{"compound": "Pd₅AuP₂", "space_group": "Immm", "method": "r2SCAN meta-GGA", "Au-site Vzz [×10²¹ V/m²]": 12.7, "EFG asymmetry parameter η at the Au site": 0.01, "Au quadrupolar coupling constant CQ (absolute value) [MHz]": 168, "position of the highest-frequency peak in the gold NQR spectrum [MHz]": 84.2}
{"compound": "Ta4AuAlC2", "space_group": "P-6m2", "method": "r2SCAN meta-GGA", "Au-site Vzz [×10²¹ V/m²]": -39.1, "EFG asymmetry parameter η at the Au site": 0.00, "Au quadrupolar coupling constant CQ (absolute value) [MHz]": 517, "position of the highest-frequency peak in the gold NQR spectrum [MHz]": 259}